Relaxed structures from a DFT study of these cases:
- a regular As-As bond with added S near the interface of Al2O3 on As-terminated In0.5Ga0.5As(001)
- a regular As-As bond near the interface of Al2O3 on As-terminated In0.5Ga0.5As(001)

They can include metastable forms and reference structures, such as a clean host or a free molecule. Learned potentials proposed many of the starting structures, and made any amorphous part.

A periodic cell (Al58As56Ga24H4In24O81S, charge +1, net moment 1 μB), relaxed in r2SCAN:
248
Lattice="11.849 0 0 0 11.7451 0 -0.5169 -0.4714 31.2563" pbc="T T T"
As 0.911 0.725 0.205
As 4.138 4.71 0.219
As 8.097 7.734 0.248
As 7.966 2.075 0.267
As 10.611 4.802 0.4
H 5.246 5.723 0.461
As 0.633 6.473 0.509
As 3.444 9.335 0.635
As 9.574 9.688 0.653
In 11.77 2.727 1.56
In 5.763 8.702 1.559
Ga 2.611 11.444 1.601
In 5.695 2.911 1.685
Ga 8.498 -0.014 1.756
Ga 8.969 5.915 1.848
Ga 2.591 5.692 1.905
In 11.654 8.58 1.891
As 4.063 1.28 3.004
As 10.054 1.364 3.118
As 7.35 4.395 3.11
As 4.145 7.172 3.185
As 7.215 10.153 3.212
As 1.38 4.087 3.292
As 1.351 10.11 3.299
As 10.088 7.257 3.514
Ga 8.645 2.806 4.568
In 5.6 11.634 4.631
Ga 2.801 2.692 4.668
In 5.667 5.685 4.683
Ga 2.757 8.614 4.666
In 11.539 11.583 4.668
In 11.669 5.607 4.762
Ga 8.598 8.717 4.761
As 1.37 1.262 6.121
As 7.267 1.335 6.063
As 1.4 7.153 6.149
As 4.061 10.131 6.138
As 4.116 4.174 6.155
As 9.97 4.201 6.155
As 7.231 7.194 6.161
As 9.975 10.15 6.197
In 5.707 2.736 7.627
In 11.614 2.736 7.58
Ga 2.735 5.669 7.577
Ga 8.615 5.714 7.593
In 11.597 8.611 7.584
In 5.643 8.667 7.619
Ga 2.692 11.557 7.622
Ga 8.594 11.624 7.581
As 9.986 1.294 9.045
As 1.347 4.236 9.042
As 4.077 1.284 9.09
As 7.265 4.249 9.087
As 4.061 7.144 9.052
As 9.981 7.168 9.076
As 1.319 10.082 9.079
As 7.241 10.155 9.065
Ga 2.712 2.79 10.506
Ga 8.649 2.766 10.498
In 5.637 5.704 10.545
In 11.563 5.653 10.518
Ga 2.672 8.573 10.502
Ga 8.594 8.67 10.503
In 11.549 11.553 10.518
In 5.663 11.578 10.59
As 1.297 1.343 11.92
As 7.291 1.356 12.013
As 4.053 4.239 12.046
As 10.002 4.16 12.016
As 1.299 7.11 11.997
As 7.244 7.185 11.984
As 4.042 10.026 11.95
As 9.928 10.132 12.012
Ga 2.653 -0.179 13.266
Ga 8.595 5.654 13.369
In 11.495 8.571 13.39
Ga 8.627 -0.088 13.508
In 11.599 2.71 13.531
In 5.734 2.835 13.508
Ga 2.635 5.663 13.509
In 5.636 8.616 13.483
As 4.11 1.179 14.695
As 1.183 10.201 14.697
As 9.912 7.065 14.862
As 7.199 10.202 14.896
As 7.278 4.373 15.03
As 3.983 7.165 14.96
As 10.038 1.309 15.125
As 1.331 4.13 15.07
Ga 2.75 8.999 16.093
Ga 8.477 8.563 16.183
Ga 2.83 2.486 16.277
In 5.512 -0.203 16.429
In 11.482 5.656 16.416
Ga 8.653 2.9 16.486
In 5.511 5.697 16.53
In 11.539 11.35 16.555
As 1.187 7.55 17.453
S 6.666 7.781 17.504
H 8.364 0.313 17.734
As 4.532 3.52 17.69
As 1.959 0.501 17.753
As 7.265 1.36 17.797
As 9.848 9.677 17.854
As 3.63 10.404 17.901
As 9.975 4.484 18.249
H 2.095 6.84 18.436
As 11.232 8.103 18.926
Al 3.049 3.988 19.429
O 9.791 -0.077 19.723
O 1.451 4.704 19.772
O 6.843 5.906 19.757
Al 6.919 7.883 19.813
O 0.104 2.047 19.935
Al -0.124 3.827 19.879
Al 8.597 5.734 19.947
O 6.942 9.673 20.009
Al 1.63 1.079 20.098
Al 7.535 1.774 20.236
Al 8.504 10.648 20.242
O 4.678 0.361 20.365
O 2.838 2.452 20.437
O 8.677 7.506 20.413
Al 10.491 1.201 20.533
O 9.183 2.439 20.527
O 3.854 5.194 20.542
O 6.131 2.798 20.733
Al 5.822 10.889 20.748
Al 4.534 1.971 20.803
O 7.335 0.153 20.931
Al 5.491 5.805 20.865
O 5.466 7.584 21.004
Al 2.181 5.885 21.054
O 1.221 -0.067 21.314
O 2.695 7.561 21.422
O 11.189 3.932 21.605
O 8.747 5.01 21.583
O 0.453 6.443 21.622
Al 9.916 8.267 21.597
O 9.212 9.913 21.734
O -0.242 8.949 21.94
Al 9.373 3.401 22.04
Al 4.201 8.376 22.015
O 4.856 10.072 22.055
O 10.567 0.865 22.289
O 6.258 5.195 22.388
Al 1.15 7.906 22.415
Al 0.73 10.453 22.407
O 4.389 2.734 22.49
Al 6.202 3.389 22.466
O 2.034 4.815 22.525
O 7.834 2.618 22.649
Al 0.226 5.053 22.654
Al 7.955 5.972 22.901
O 9.369 7.19 22.946
Al 2.772 3.32 22.961
O 2.03 9.451 23.044
Al 9.776 10.893 23.117
Al 11.446 1.924 23.402
O 1.293 2.482 23.405
Al 4.856 11.027 23.609
O 5.942 0.817 23.698
O 10.141 3.096 23.703
O 4.183 7.764 23.718
O 11.446 10.824 23.795
O 8.543 0.067 23.973
Al 7.54 1.514 23.996
O 1.315 7.35 24.108
O 3.601 0.562 24.155
O 7.158 7.16 24.175
O 6.13 3.214 24.305
O -0.344 5.231 24.345
O 8.338 4.927 24.384
O 9.128 9.485 24.446
O 6.213 10.099 24.399
Al 4.705 1.976 24.478
Al 8.897 7.766 24.573
Al 2.664 8.613 24.579
O 3.306 3.359 24.705
Al 5.482 7.25 24.788
Al 9.991 4.392 24.934
O 3.843 10.01 24.868
Al 7.817 10.498 24.961
O -0.039 1.452 25.086
Al 6.729 4.651 25.13
Al 1.532 2.406 25.307
O 5.195 5.55 25.298
Al 0.875 6.149 25.342
Al -0.116 -0.266 25.403
Al 3.076 -0.271 25.697
O 7.957 1.7 25.792
Al 3.691 4.686 25.876
O 9.647 7.008 25.92
O 1.395 10.77 25.912
O 2.527 5.934 25.967
Al 5.412 9.904 26.014
O 2.513 1.324 26.325
O 5.013 1.983 26.286
O 1.019 3.714 26.306
O 5.41 8.145 26.326
O 2.309 8.476 26.336
O 10.332 0.039 26.49
O 9.895 3.514 26.464
Al 9.599 1.705 26.589
O 7.218 10.299 26.601
Al 6.629 2.337 26.791
O 6.864 4.103 26.771
O 0.35 6.756 26.925
O 4.478 11.141 26.903
Al 10.623 7.587 27.247
O 11.197 9.282 27.267
Al 1.19 9.586 27.338
O 3.591 3.888 27.49
Al 2.2 7.019 27.501
Al 3.564 2.067 27.572
Al 1.151 3.686 28.038
Al 10.684 10.853 28.008
Al 5.264 7.652 28.057
Al 9.743 3.731 28.325
O 3.894 6.554 28.259
Al 7.769 10.039 28.271
O 9.445 1.949 28.365
Al 6.805 4.868 28.364
O 6.643 6.605 28.416
O 8.477 8.476 28.355
O 0.533 11.165 28.357
O 6.968 2.043 28.455
O 1.917 2.164 28.657
O -0.45 4.133 28.722
O 1.735 5.333 28.726
O 1.817 8.479 28.668
Al 4.811 11.238 28.672
O 8.513 4.938 28.766
O 10.385 6.781 28.833
O 4.751 9.183 28.805
O 9.12 11.129 28.765
O 4.521 1.361 28.923
Al 3.677 4.925 29.013
O 6.611 11.184 29.018
Al 8.486 6.876 29.099
Al 8.067 0.821 29.23
O 3.033 11.069 29.212
O 5.487 4.126 29.257
Al 1.603 0.482 29.367
Al -0.038 5.774 29.352
Al 3.102 9.302 29.599
Al 5.733 2.378 29.728
H 9.491 9.434 30.486

A periodic cell (Al58As56Ga24H4In24O81S, charge +2), relaxed in r2SCAN:
248
Lattice="11.849 0 0 0 11.7451 0 -0.5169 -0.4714 31.2563" pbc="T T T"
As 0.915 0.737 0.227
As 4.138 4.723 0.229
As 7.959 2.078 0.268
As 8.11 7.749 0.262
As 10.64 4.845 0.418
H 5.248 5.743 0.433
As 0.663 6.509 0.517
As 3.464 9.361 0.647
As 9.589 9.707 0.65
In 11.794 2.76 1.562
In 5.789 8.731 1.554
Ga 2.638 11.476 1.604
In 5.716 2.942 1.69
Ga 8.516 0.009 1.757
Ga 2.614 5.724 1.916
Ga 8.994 5.948 1.865
In 11.679 8.619 1.889
As 4.091 1.312 3.012
As 10.078 1.394 3.114
As 7.379 4.423 3.113
As 4.176 7.205 3.185
As 7.241 10.179 3.218
As 1.406 4.118 3.301
As 1.384 10.141 3.302
As 10.122 7.296 3.521
Ga 8.68 2.84 4.565
In 5.637 11.671 4.631
Ga 2.836 2.728 4.669
In 5.706 5.725 4.681
Ga 2.795 8.65 4.663
In 11.576 11.625 4.659
In 11.704 5.647 4.765
Ga 8.634 8.758 4.764
As 1.408 1.297 6.123
As 7.307 1.372 6.068
As 4.101 10.168 6.138
As 4.157 4.214 6.154
As 10.006 4.237 6.155
As 1.443 7.192 6.153
As 7.272 7.229 6.163
As 10.022 10.194 6.196
Ga 8.646 -0.076 7.577
In 5.751 2.781 7.622
In 11.657 2.778 7.571
Ga 2.783 5.709 7.573
Ga 8.66 5.755 7.588
In 5.689 8.709 7.612
In 11.645 8.659 7.578
Ga 2.739 11.597 7.617
As 1.395 4.274 9.034
As 4.126 1.326 9.087
As 10.033 1.345 9.052
As 7.313 4.29 9.091
As 4.111 7.185 9.053
As 10.035 7.209 9.068
As 1.371 10.126 9.084
As 7.301 10.19 9.054
In 11.604 -0.139 10.512
Ga 2.764 2.837 10.493
Ga 8.698 2.819 10.505
In 5.69 5.749 10.542
In 11.617 5.694 10.501
Ga 2.728 8.617 10.496
Ga 8.655 8.71 10.489
In 5.738 -0.115 10.562
As 1.352 1.399 11.919
As 4.131 10.07 11.923
As 7.351 1.396 12.017
As 10.058 4.226 12.029
As 4.105 4.279 12.041
As 1.352 7.146 11.989
As 7.318 7.222 11.982
As 9.985 10.175 12.002
Ga 2.747 -0.127 13.213
Ga 8.65 5.708 13.395
In 11.541 8.603 13.367
Ga 8.7 -0.047 13.498
In -0.201 2.771 13.529
In 5.793 2.884 13.496
Ga 2.691 5.708 13.493
In 5.715 8.659 13.46
As 1.31 10.209 14.61
As 4.16 1.236 14.68
As 4.075 7.189 14.93
As 9.963 7.151 14.91
As 7.26 10.258 14.9
As 7.339 4.398 15.043
As 10.095 1.35 15.122
As 1.383 4.191 15.08
Ga 2.872 9.04 16.031
Ga 8.464 8.62 16.225
Ga 2.887 2.535 16.271
In 5.564 -0.139 16.408
In 11.533 5.718 16.445
In -0.127 11.423 16.413
Ga 8.694 2.918 16.507
In 5.557 5.709 16.526
As 1.363 7.601 17.487
S 6.694 7.814 17.529
As 2.037 0.523 17.739
As 4.567 3.55 17.704
As 10.152 9.669 17.739
H 8.396 0.324 17.766
As 7.3 1.373 17.82
As 3.706 10.423 17.875
As 9.983 4.495 18.25
H 2.274 6.867 18.455
As 11.249 7.934 18.773
Al 3.03 3.979 19.415
O 9.71 -0.213 19.734
O 1.421 4.674 19.756
O 6.839 5.922 19.775
Al 6.907 7.875 19.837
O 0.054 1.977 19.899
Al -0.142 3.768 19.875
Al 8.594 5.728 19.959
O 6.924 9.671 20.046
Al 1.608 1.048 20.082
O 4.613 0.355 20.349
Al 7.486 1.777 20.278
O 2.799 2.439 20.412
O 8.701 7.513 20.399
Al 8.399 10.664 20.421
Al 10.454 1.099 20.51
O 9.17 2.368 20.518
O 3.827 5.183 20.536
O 6.076 2.801 20.724
Al 5.737 10.877 20.748
Al 4.486 1.964 20.804
Al 5.465 5.795 20.864
O 7.24 0.165 20.996
Al 2.145 5.86 21.045
O 5.436 7.576 21.007
O 1.179 -0.111 21.28
O 2.653 7.537 21.412
O 11.17 3.879 21.596
O 8.732 4.983 21.584
O 0.407 6.409 21.609
Al 9.864 8.245 21.646
O 9.144 9.876 21.825
O -0.289 8.918 21.882
Al 9.351 3.357 22.024
Al 4.153 8.351 22.019
O 4.797 10.055 22.055
O 10.549 0.798 22.276
O 6.231 5.174 22.382
Al 1.105 7.875 22.403
Al 0.682 10.426 22.392
O 4.347 2.718 22.486
Al 6.156 3.371 22.467
O 2.004 4.799 22.517
O 7.789 2.58 22.613
Al 0.195 5.017 22.647
Al 7.922 5.929 22.919
Al 2.738 3.309 22.972
O 9.316 7.166 22.971
O 1.976 9.42 23.033
Al 9.74 10.839 23.2
Al 11.419 1.885 23.381
O 1.259 2.468 23.388
Al 4.812 11.002 23.62
O 5.9 0.792 23.702
O 10.101 3.044 23.687
O 4.137 7.735 23.716
O 11.42 10.761 23.811
O 8.497 0.045 23.99
Al 7.495 1.499 23.996
O 1.26 7.323 24.098
O 3.56 0.538 24.158
O 7.113 7.114 24.194
O 6.106 3.184 24.299
O -0.385 5.192 24.333
O 8.306 4.88 24.384
O 6.167 10.07 24.404
Al 4.667 1.948 24.49
O 9.08 9.461 24.49
Al 8.838 7.737 24.607
Al 2.61 8.586 24.58
O 3.272 3.333 24.707
Al 5.429 7.212 24.792
Al 9.96 4.341 24.926
O 3.795 9.981 24.867
Al 7.76 10.482 24.985
O -0.055 1.407 25.056
Al 6.694 4.624 25.139
Al 1.497 2.376 25.302
O 5.152 5.511 25.296
Al 0.83 6.12 25.338
Al -0.14 -0.298 25.414
Al 3.038 -0.296 25.706
O 7.912 1.676 25.796
Al 3.647 4.658 25.884
O 9.6 6.974 25.938
O 1.366 10.742 25.928
O 2.484 5.907 25.958
Al 5.362 9.869 26.022
O 2.477 1.301 26.326
O 4.975 1.966 26.291
O 0.976 3.684 26.299
O 5.365 8.109 26.326
O 2.262 8.444 26.335
O 10.302 0.02 26.488
O 9.863 3.475 26.459
Al 9.549 1.673 26.601
O 7.16 10.268 26.617
Al 6.589 2.314 26.801
O 6.833 4.08 26.778
O 0.308 6.728 26.918
O 4.441 11.119 26.902
Al 10.587 7.559 27.256
O 11.16 9.256 27.266
Al 1.153 9.557 27.35
O 3.545 3.862 27.494
Al 2.155 6.986 27.502
Al 3.52 2.042 27.582
Al 1.113 3.664 28.033
Al 10.643 10.825 28.009
Al 5.227 7.622 28.061
Al 9.708 3.707 28.321
O 3.856 6.525 28.253
Al 7.725 10.011 28.285
O 9.404 1.927 28.372
Al 6.773 4.846 28.373
O 6.609 6.583 28.431
O 8.446 8.454 28.358
O 0.487 11.138 28.369
O 6.929 2.013 28.461
O 1.878 2.14 28.654
O 11.362 4.106 28.723
O 1.695 5.308 28.725
O 1.783 8.449 28.674
Al 4.774 11.215 28.674
O 8.482 4.912 28.776
O 10.355 6.757 28.844
O 4.717 9.158 28.797
O 9.078 11.108 28.759
O 4.482 1.336 28.93
Al 3.64 4.901 29.017
O 6.571 11.16 29.035
Al 8.459 6.857 29.109
Al 8.028 0.797 29.239
O 2.991 11.042 29.198
O 5.451 4.097 29.252
Al 1.566 0.459 29.367
Al -0.077 5.742 29.374
Al 3.07 9.278 29.597
Al 5.696 2.354 29.733
H 9.504 9.441 30.481

A periodic cell (Al58As56Ga24H4In24O81S), relaxed in r2SCAN:
248
Lattice="11.849 0 0 0 11.7451 0 -0.5169 -0.4714 31.2563" pbc="T T T"
As 0.933 0.736 0.189
As 7.981 2.093 0.243
As 4.154 4.716 0.202
As 8.099 7.726 0.236
As 10.602 4.781 0.385
H 5.258 5.727 0.47
As 0.621 6.457 0.491
As 3.447 9.335 0.619
As 9.57 9.681 0.655
In 11.765 2.715 1.562
In 5.755 8.695 1.563
Ga 2.612 11.438 1.599
Ga 8.495 -0.016 1.746
In 5.695 2.905 1.671
Ga 8.964 5.901 1.839
Ga 2.586 5.681 1.886
In 11.646 8.559 1.89
As 4.06 1.273 3.004
As 10.045 1.352 3.122
As 7.34 4.383 3.112
As 4.129 7.16 3.185
As 7.208 10.148 3.21
As 1.375 4.081 3.288
As 1.339 10.098 3.295
As 10.075 7.24 3.513
Ga 8.628 2.789 4.578
In 5.583 11.616 4.638
Ga 2.785 2.677 4.671
In 5.645 5.665 4.689
Ga 2.734 8.596 4.674
In 11.519 11.557 4.678
In 11.652 5.586 4.768
Ga 8.579 8.699 4.765
As 1.348 1.245 6.125
As 7.245 1.316 6.075
As 4.039 10.112 6.145
As 4.094 4.153 6.167
As 9.952 4.181 6.164
As 1.374 7.133 6.163
As 7.207 7.176 6.166
As 9.95 10.126 6.209
In 5.675 2.706 7.649
In 11.586 2.709 7.6
Ga 2.704 5.641 7.598
Ga 8.586 5.689 7.607
In 5.611 8.639 7.636
In 11.558 8.579 7.608
Ga 2.662 11.532 7.635
Ga 8.562 11.597 7.602
As 4.043 1.252 9.111
As 9.953 1.267 9.062
As 1.314 4.207 9.067
As 7.233 4.226 9.102
As 4.026 7.116 9.071
As 9.941 7.134 9.103
As 1.282 10.056 9.089
As 7.202 10.127 9.087
Ga 8.612 2.739 10.523
Ga 2.673 2.75 10.542
Ga 2.623 8.539 10.525
Ga 8.542 8.632 10.539
In 11.508 11.517 10.544
In 11.521 5.614 10.557
In 5.6 5.671 10.573
In 5.614 11.537 10.629
As 1.254 1.296 11.953
As 7.248 1.326 12.027
As 1.253 7.082 12.028
As 7.183 7.154 12.028
As 3.98 9.985 11.982
As 9.887 10.089 12.028
As 9.96 4.119 12.054
As 4.014 4.206 12.071
Ga 2.584 11.505 13.325
Ga 8.552 5.624 13.412
In 11.44 8.532 13.441
Ga 8.577 -0.133 13.523
In 5.693 2.799 13.542
Ga 2.581 5.617 13.545
In 5.539 8.561 13.543
In 11.55 2.649 13.58
As 4.061 1.135 14.715
As 1.106 10.156 14.78
As 9.859 7.032 14.908
As 7.123 10.17 14.892
As 3.882 7.113 15.041
As 1.277 4.094 15.094
As 7.246 4.32 15.06
As 9.997 1.213 15.152
Ga 8.417 8.565 16.206
Ga 2.615 8.926 16.224
Ga 2.777 2.451 16.286
In 5.454 -0.249 16.457
Ga 8.658 2.839 16.509
In 11.471 5.657 16.473
In 5.483 5.654 16.567
In 11.449 11.264 16.69
S 6.576 7.778 17.496
H 8.304 0.25 17.73
As 4.494 3.464 17.703
As 0.994 7.564 17.689
As 1.916 0.478 17.785
As 7.221 1.314 17.791
As 9.7 9.602 17.949
As 3.578 10.38 17.951
As 9.923 4.396 18.201
H 1.954 6.818 18.592
As 10.809 7.787 19.05
Al 3.028 3.991 19.435
O 9.797 -0.044 19.689
O 6.789 5.864 19.686
O 1.433 4.705 19.768
Al 6.856 7.906 19.806
O 0.118 2.056 19.949
Al -0.142 3.829 19.852
Al 8.559 5.76 19.879
O 6.906 9.695 19.983
Al 1.647 1.099 20.125
Al 7.553 1.766 20.211
Al 8.521 10.634 20.188
O 4.686 0.386 20.36
Al 10.497 1.211 20.524
O 9.192 2.444 20.517
O 2.84 2.477 20.488
O 3.842 5.201 20.53
O 8.5 7.492 20.508
O 6.162 2.808 20.723
Al 5.835 10.915 20.738
Al 4.559 1.999 20.787
Al 5.485 5.807 20.839
O 7.359 0.154 20.924
Al 2.18 5.908 21.043
O 5.437 7.585 20.983
O 1.288 -0.031 21.361
O 2.712 7.575 21.431
O 8.751 5.018 21.517
Al 10.019 8.291 21.476
O 11.188 3.968 21.578
O 0.477 6.48 21.624
O 9.258 9.923 21.689
Al 9.387 3.43 22.009
Al 4.207 8.403 22.01
O -0.172 9.014 21.995
O 4.878 10.094 22.051
O 10.592 0.875 22.274
Al 6.241 3.42 22.446
O 6.28 5.225 22.361
Al 1.182 7.935 22.428
Al 0.801 10.482 22.439
O 4.424 2.748 22.485
O 2.031 4.813 22.505
O 7.864 2.643 22.646
Al 0.228 5.081 22.628
Al 8.009 6.041 22.808
Al 2.783 3.315 22.916
O 9.473 7.204 22.89
O 2.107 9.472 23.06
Al 9.829 10.881 23.081
Al 11.459 1.926 23.399
O 1.316 2.466 23.407
Al 4.897 11.047 23.598
O 5.984 0.836 23.695
O 10.168 3.118 23.676
O 4.229 7.791 23.715
O -0.35 10.889 23.803
O 8.593 0.066 23.946
Al 7.593 1.509 23.962
O 3.641 0.585 24.141
O 7.222 7.214 24.115
O 1.362 7.367 24.119
O 6.15 3.254 24.285
O 8.379 4.978 24.326
O -0.308 5.248 24.331
Al 4.741 2.01 24.441
O 9.194 9.501 24.419
O 6.258 10.112 24.383
Al 8.985 7.778 24.503
Al 2.721 8.625 24.579
O 3.326 3.392 24.676
Al 5.555 7.296 24.756
Al 10.014 4.425 24.894
O 3.893 10.037 24.873
Al 7.871 10.499 24.933
O -0.053 1.514 25.119
Al 6.777 4.692 25.078
Al 1.559 2.45 25.292
O 5.251 5.597 25.274
Al 0.924 6.142 25.332
Al -0.079 -0.222 25.41
Al 3.116 -0.239 25.682
O 8.012 1.729 25.754
Al 3.747 4.717 25.839
O 9.696 7.038 25.889
O 1.434 10.809 25.913
O 2.583 5.964 25.961
Al 5.459 9.939 26
O 2.543 1.361 26.304
O 5.052 2.016 26.259
O 1.059 3.766 26.292
O 5.467 8.177 26.311
O 2.355 8.51 26.335
O 9.929 3.556 26.432
O 10.361 0.046 26.487
Al 9.666 1.735 26.54
O 7.269 10.334 26.581
Al 6.678 2.371 26.739
O 6.912 4.138 26.727
O 0.399 6.766 26.918
O 4.52 11.176 26.894
Al 10.675 7.603 27.214
O 11.239 9.299 27.265
Al 1.23 9.615 27.33
Al 3.61 2.1 27.539
O 3.637 3.92 27.462
Al 2.247 7.049 27.485
Al 1.189 3.716 28.024
Al 5.307 7.682 28.037
Al 10.718 10.87 28.003
O 9.489 1.977 28.324
Al 9.778 3.76 28.284
Al 6.843 4.889 28.325
O 3.935 6.587 28.254
Al 7.802 10.076 28.256
O 7.008 2.081 28.414
O 6.68 6.625 28.39
O 8.486 8.509 28.367
O 0.568 11.19 28.351
O 1.952 2.192 28.64
O -0.418 4.163 28.701
O 8.549 4.962 28.74
O 1.777 5.354 28.72
O 1.854 8.505 28.661
Al 4.846 11.273 28.657
O 10.414 6.809 28.805
O 4.79 9.21 28.795
O 9.157 11.155 28.765
O 4.555 1.395 28.9
Al 3.719 4.95 28.99
O 6.645 11.223 28.997
Al 8.512 6.898 29.074
Al 8.111 0.862 29.193
O 5.527 4.156 29.235
O 3.072 11.097 29.21
Al -0.002 5.806 29.319
Al 1.639 0.511 29.354
Al 3.142 9.327 29.589
Al 5.777 2.406 29.692
H 9.486 9.435 30.489

A periodic cell (Al58As56Ga24H4In24O81S, charge +2), relaxed in HSE06:
248
Lattice="11.849 0 0 0 11.7451 0 -0.5169 -0.4714 31.2563" pbc="T T T"
As 0.905 0.729 0.224
As 4.154 4.731 0.226
As 7.965 2.081 0.268
As 8.111 7.756 0.273
As 10.646 4.841 0.407
H 5.259 5.756 0.428
As 0.655 6.505 0.513
As 3.448 9.339 0.647
As 9.588 9.701 0.657
In 5.783 8.738 1.547
In 11.801 2.76 1.554
Ga 2.641 11.473 1.593
In 5.711 2.941 1.685
Ga 8.519 0.008 1.757
Ga 2.618 5.731 1.905
Ga 8.997 5.942 1.858
In 11.681 8.617 1.882
As 4.096 1.311 3.005
As 10.085 1.397 3.107
As 7.375 4.418 3.103
As 4.185 7.208 3.176
As 7.236 10.181 3.208
As 1.403 4.124 3.289
As 1.382 10.141 3.292
As 10.128 7.294 3.511
Ga 8.682 2.84 4.56
In 11.58 11.625 4.65
In 5.64 11.673 4.626
Ga 2.836 2.731 4.661
In 5.709 5.727 4.67
Ga 2.796 8.652 4.655
In 11.708 5.651 4.757
Ga 8.636 8.759 4.754
As 1.404 1.301 6.115
As 7.304 1.374 6.062
As 4.163 4.218 6.145
As 10.013 4.241 6.147
As 1.44 7.196 6.147
As 4.105 10.172 6.131
As 7.27 7.231 6.155
As 10.027 10.196 6.186
Ga 8.649 -0.072 7.57
In 5.754 2.788 7.614
In 11.659 2.783 7.564
Ga 2.786 5.715 7.567
Ga 8.664 5.759 7.582
In 5.691 8.713 7.603
In 11.648 8.665 7.57
Ga 2.741 11.604 7.611
As 10.039 1.352 9.048
As 1.392 4.28 9.029
As 4.117 7.193 9.048
As 7.299 10.194 9.047
As 4.132 1.334 9.082
As 7.311 4.296 9.087
As 10.041 7.216 9.064
As 1.367 10.134 9.079
In 11.608 -0.13 10.507
Ga 2.767 2.846 10.489
Ga 8.701 2.825 10.501
In 11.621 5.702 10.495
In 5.694 5.758 10.536
Ga 2.731 8.628 10.49
Ga 8.657 8.716 10.485
In 5.742 -0.107 10.553
As 1.348 1.41 11.917
As 4.14 10.081 11.919
As 7.349 1.401 12.016
As 10.063 4.238 12.026
As 4.113 4.292 12.038
As 1.349 7.157 11.986
As 7.314 7.231 11.98
As 9.99 10.185 12
Ga 2.754 -0.112 13.205
Ga 8.654 5.721 13.395
In 11.538 8.611 13.363
Ga 8.701 -0.041 13.499
In -0.2 2.784 13.524
In 5.797 2.896 13.488
Ga 2.694 5.722 13.489
In 5.72 8.673 13.456
As 1.315 10.214 14.596
As 4.161 1.258 14.679
As 4.084 7.202 14.931
As 9.963 7.168 14.918
As 7.253 10.269 14.908
As 7.339 4.406 15.043
As 10.101 1.363 15.12
As 1.378 4.209 15.077
Ga 2.884 9.06 16.023
Ga 8.45 8.626 16.239
Ga 2.889 2.56 16.271
In 5.562 -0.112 16.402
In 11.537 5.732 16.44
In -0.101 11.449 16.386
Ga 8.699 2.932 16.514
In 5.559 5.717 16.519
As 1.369 7.619 17.494
S 6.692 7.811 17.544
As 2.045 0.539 17.728
As 4.582 3.559 17.706
As 10.19 9.687 17.718
H 8.399 0.327 17.765
As 7.304 1.379 17.822
As 3.708 10.451 17.865
As 9.999 4.507 18.256
H 2.257 6.871 18.471
As 11.233 7.926 18.732
Al 3.04 3.969 19.426
O 9.703 -0.221 19.734
O 1.433 4.661 19.768
O 6.85 5.927 19.791
O 0.05 1.968 19.9
Al -0.133 3.76 19.887
Al 6.912 7.87 19.851
Al 8.603 5.73 19.972
Al 1.602 1.037 20.079
O 6.928 9.665 20.062
Al 7.486 1.77 20.282
O 4.614 0.342 20.361
O 2.805 2.422 20.41
O 8.712 7.515 20.403
Al 8.397 10.665 20.435
Al 10.451 1.09 20.514
O 9.169 2.362 20.522
O 3.836 5.176 20.545
O 6.075 2.786 20.733
Al 4.487 1.948 20.813
Al 5.738 10.868 20.761
Al 5.472 5.79 20.873
O 7.237 0.159 20.999
O 5.439 7.569 21.018
Al 2.154 5.849 21.056
O 1.161 -0.13 21.266
O 2.657 7.528 21.416
O 11.179 3.868 21.605
O 8.741 4.977 21.593
O 0.418 6.393 21.613
Al 9.851 8.244 21.661
O 9.146 9.878 21.834
O -0.296 8.897 21.873
Al 9.354 3.348 22.029
Al 4.154 8.344 22.028
O 4.797 10.047 22.065
O 10.552 0.799 22.278
O 6.238 5.16 22.385
Al 1.106 7.864 22.4
Al 0.663 10.413 22.383
O 4.349 2.709 22.49
Al 6.158 3.358 22.472
O 2.015 4.794 22.526
O 7.791 2.572 22.619
Al 0.208 5.003 22.656
Al 7.923 5.912 22.93
Al 2.747 3.305 22.979
O 9.291 7.168 22.978
O 1.96 9.413 23.027
Al 9.726 10.825 23.222
Al 11.428 1.885 23.372
O 1.264 2.475 23.385
Al 4.806 10.996 23.63
O 5.899 0.787 23.713
O 10.106 3.038 23.688
O 4.131 7.733 23.722
O 11.408 10.746 23.812
O 8.488 0.041 24.004
Al 7.49 1.499 24.006
O 1.258 7.318 24.094
O 3.564 0.531 24.165
O 7.101 7.086 24.214
O 6.11 3.176 24.303
O -0.383 5.187 24.339
O 8.311 4.871 24.392
O 6.153 10.064 24.414
Al 4.667 1.94 24.5
O 9.054 9.456 24.489
Al 8.819 7.731 24.615
Al 2.599 8.584 24.577
O 3.275 3.325 24.71
Al 5.415 7.201 24.801
Al 9.965 4.325 24.928
O 3.784 9.976 24.869
O -0.033 1.392 25.034
Al 7.742 10.48 24.99
Al 6.688 4.627 25.136
Al 1.504 2.366 25.299
O 5.138 5.5 25.295
Al 0.824 6.13 25.341
Al -0.137 -0.301 25.41
Al 3.037 -0.301 25.71
O 7.906 1.675 25.803
Al 3.632 4.65 25.89
O 9.597 6.993 25.942
O 1.363 10.739 25.929
O 2.472 5.901 25.962
Al 5.351 9.857 26.029
O 2.482 1.295 26.327
O 4.973 1.968 26.296
O 0.984 3.667 26.299
O 5.354 8.1 26.331
O 2.244 8.437 26.326
O 10.317 0.038 26.492
O 9.863 3.466 26.462
Al 9.536 1.675 26.615
O 7.149 10.254 26.62
Al 6.584 2.324 26.802
O 6.828 4.087 26.776
O 0.301 6.731 26.922
O 4.437 11.111 26.902
Al 10.581 7.565 27.262
O 11.155 9.261 27.269
Al 1.146 9.553 27.349
O 3.536 3.858 27.498
Al 2.15 6.986 27.501
Al 3.515 2.038 27.586
Al 1.119 3.659 28.03
Al 10.647 10.832 28.008
Al 5.219 7.617 28.067
Al 9.706 3.708 28.33
O 3.848 6.521 28.254
Al 7.723 10.01 28.286
O 9.396 1.932 28.38
Al 6.771 4.849 28.374
O 6.603 6.583 28.441
O 8.443 8.455 28.37
O 0.491 11.131 28.371
O 6.926 2.013 28.457
O 1.88 2.133 28.655
O 11.364 4.103 28.713
O 1.691 5.303 28.725
O 1.79 8.452 28.665
O 9.075 11.112 28.746
Al 4.774 11.215 28.672
O 8.477 4.915 28.772
O 10.351 6.755 28.843
O 4.717 9.155 28.797
O 4.483 1.334 28.928
Al 3.634 4.898 29.016
O 6.571 11.158 29.033
Al 8.455 6.859 29.117
Al 8.02 0.795 29.237
O 5.45 4.094 29.247
O 2.998 11.041 29.205
Al 1.568 0.453 29.37
Al -0.083 5.736 29.368
Al 3.071 9.278 29.597
Al 5.696 2.353 29.727
H 9.488 9.445 30.486
